Calculated properties

HSE06 hybrid DFT predicts that ZnGa3 [P4/mmm] (+1.5% uniaxial strain along [110]) has a calculated band gap Eg of 0.00 eV.

Measurements on ZnTe (phase not stated) find a band gap of 2.26 eV (300 K, direct; zincblende and wurtzite not distinguished). PBEsol+D3(BJ) gives ZnTe [P63mc] a calculated band gap Eg of 1.18 eV.

HSE06 hybrid DFT gives TlBiCl6 [R-3m] a calculated band gap Eg of 1.83 eV.

Measurements on Si (Cmcm) find a band gap of 1.3 eV (open-framework Si24, quasidirect). DFT-LDA predicts that open-framework Si (Si24) [Cmcm] has a calculated band gap Eg of 0.40 eV.

In the lab, unstrained Sc2S3 (Fddd) shows a band gap of 2.8 eV. HSE06 hybrid DFT gives scandium(III) sulfide [Fddd] (+0.8% uniaxial strain along [001]) a calculated band gap Eg of 1.99 eV.

HSE06 hybrid DFT predicts that RbCrVCl6 [P-31c] has a calculated band gap Eg of 1.68 eV.

LAK gives CsCl-type yttrium antimonide [Pm-3m] a calculated band gap Eg of 0.00 eV.

DFT-LDA predicts that MnRhAs [P-62m] (spins up-up-down) has a calculated band gap Eg of 0.00 eV.

r²SCAN50 predicts that NaHoO2 [R-3m] has a calculated band gap Eg of 8.96 eV.

DFT (PBEsol) predicts that Sc5IrIn4 [P4/mmm] (+0.5% biaxial strain in the (001) plane) has a calculated band gap Eg of 0.00 eV.

r2SCAN meta-GGA gives CaMg [Pm-3m] a calculated band gap Eg of 0.00 eV.

r2SCAN meta-GGA predicts that CaRuO4 [I41/amd] has a calculated band gap Eg of 1.14 eV.